DFT results

When the neutral point defect V_P (site 3 of 4) in TaWMo₄P₆ (No. 25) (24-atom host supercell, chemical potentials taken from the elemental phases) is calculated with SevenNet-0 (machine-learned potential), the E_form is 2.4 eV.

When the point defect P_Se (site 1 of 3) in Hf₂SnSe₆ (No. 164) (1 in every 24 substituted) is calculated with r²SCAN+D3(BJ) (remark: doubtful), the net spin magnetisation per cell is 0.333 Bohr magnetons and the maximum atom-resolved spin moment is 0.048 Bohr magnetons.

When a freestanding sheet of ordered WSe₁.₅S₀.₅ (No. 8) (number of layers: 1) is calculated with r²SCAN (remark: doubtful), the ionization potential (IP) is 5.5 eV.

We ran r²SCAN on the neutral point defect Seᵢ in Mg₃Cd₃SeTe₅ (No. 156) (calculated in a cell of 36 atoms) and found that its max. displacement of host atoms is 1.309 Å.

We ran LDA on the neutral point defect V_O (site 1 of 4) in Mg₄CdCuO₆ (No. 10) (24-atom host supercell, chemical potentials taken from the elemental phases) and found that its E_form is 3.9 eV.

When ScInN2 (C2/m) is calculated with r²SCAN, the atomic volume is 12 Å3/atom.

When rock-salt thorium monosulphide(110) (4.0 Å thick) is calculated with PBEsol, the surface energy γ is 1.4 J/m^2.

When the neutral point defect Liᵢ in rutile stannic oxide (No. 136) (24-atom simulation cell, O-rich chemical potentials) is calculated with LDA (remark: doubtful: it includes the strain energy of another functional's geometry), the E_form is -1.5 eV.

When ordered Mg₀.₇₅Zn₀.₂₅F₂ (No. 12) is calculated with SevenNet-0 (machine-learned potential), the enthalpy of formation is -3.2 eV per atom.

When Mg2GeSiN4 (Pc) is calculated with PBE, the a-axis length is 5.126 Å, the b-axis lattice constant is 5.428 Å and the unit cell dimension c is 8.325 Å.

When aluminium oxide (No. 148) is calculated with PBE, the a-axis length is 4.850 Å, the unit cell dimension c is 13.56 Å, the calculated density is 3.677 g/cm^3, the average nearest-neighbour interatomic distance is 1.865 Å and the shortest interatomic distance is 1.847 Å. As measured, Al2O3 (α (corundum), R-3c) has a density of 3.97 g/cm³ (298 K).

We ran r²SCAN+D3(BJ)-ATM on Nb substituting for Ti (site 2 of 2) in La2Ti2O7 (Cmc21) (1 in 8) and found that its net spin magnetisation per cell is 0.975 Bohr magnetons and its maximum atom-resolved spin moment is 0.174 Bohr magnetons.

We ran revPBE+SOC on Pd2AuAgCu2Sn2 (Pm) (remark: doubtful: it includes the strain energy of another functional's geometry) and found that its enthalpy of mixing ΔH_mix from the Pm end members Pd₃AgCu₂Sn₂ and Au₃AgCu₂Sn₂ is 2.501 meV per atom.

When the point defect Pb_Ti in NaTiO₂ (No. 160) (1 in every 7 substituted) is calculated with PBEsol, the substitutional energy is 5.8 eV.

When Th2S3-type titanium sesquioxide(100) (7.9 Å thick) is calculated with MACE-MPA-0+D3(BJ) (machine-learned potential), the surface energy γ is 1.6 J/m^2.

When SrCa₂F₆ (No. 139) is calculated with PBEsol (remark: without LO-TO splitting), the highest optical phonon frequency at Γ is 404 1/cm.

When the point defect S_Se (site 1 of 2) in alpha-gold monoselenide (No. 12) (1 in every 12 substituted) is calculated with r²SCAN+D3(BJ), the average DOS within approximately ±0.4 eV of the Fermi level is 0.122 states/eV per atom.

When NiCu₂(111) (No. 225) (12.7 Å thick) is calculated with PBE, the surface energy γ is 1.0 J/m^2.

We ran HSE06@PBE on the (11-20) surface of SnGeSSe (R3m) (8.0 Å film) and found that its ionization potential (IP) is 4.9 eV.

We ran PBEsol on ordered Hf₀.₈Zr₀.₂N (No. 71) and found that its enthalpy of formation is -2.0 eV per atom.

We ran rev-vdW-DF2 on TlTaS₃(010) (No. 62) (3.5 Å thick) and found that its CBM depth below vacuum is 5.2 eV.

We ran PBEsol on RuPdZnPb(110) (No. 99) (6.8 Å thick) and found that its surface energy γ is 1.0 J/m^2.

When a slab cut parallel to the (110) plane of CoAgAl₂ (thickness t ≈ 8 Å (ordered-cell indices), In substitution at the outermost Al sites) is calculated with PBE, the workfunction is 4.3 eV.

When In₂Ga₂PAs₃ (No. 25) is calculated with r²SCAN, the atomic volume is 25 Å3/atom.

We ran PBEsol on monoclinic cobalt diarsenide and found that its calculated E_gap is 0.2 eV. Experimentally, it has a band gap of 0.35 eV (thermal gap, approximate).

When the neutral point defect V_Cd (site 2 of 2) in CdZn₂S₃ (No. 146) (24-atom host supercell, chemical potentials taken from the elemental phases) is calculated with PBE, the E_form is 3.8 eV.

We ran LDA on N substituting for O (next to 1 Si) in HfSiO4 (P-6m2) (1 in 24) and found that its net spin magnetisation per cell is 1.001 Bohr magnetons and its maximum atom-resolved spin moment is 0.509 Bohr magnetons.

When the (100) surface of LaIr2Si2 (I4/mmm) (8.3 Å film) is calculated with r²SCAN, the average DOS within approximately ±0.2 eV of the Fermi level is 0.386 states/eV per atom.

When ordered Ga₀.₆Al₀.₄As(100) (No. 44) (6.1 Å thick) is calculated with PBE, the CBM depth below vacuum is 4.8 eV.

We ran PBE+D3(BJ) on a freestanding sheet of AgSbBr₄ (No. 10) (3-layer stack) and found that its cleavage energy is 0.2 J/m^2.

When the neutral point defect V_B in wurtzite boron nitride (36-atom simulation cell, +1.5% equibiaxial strain parallel to (0001)) is calculated with HSE06 (remark: doubtful: the moment doesn't fit the electron count, so bands are partly filled on this k-mesh), the calculated maximum gap around the Fermi energy is 4.836 eV, the calculated energy gap between occupied and unoccupied states is 0.000 eV, the net spin magnetisation per cell is 1.5 Bohr magnetons and the maximum atom-resolved spin moment is 0.518 Bohr magnetons. Measurements on undoped BN (hexagonal, P63/mmc) find a band gap of 6.4 eV (approximate).

We ran PBE on wurtzite-derived zinc silicon nitride(100) (7.9 Å thick) and found that its surface energy γ is 1.8 J/m^2.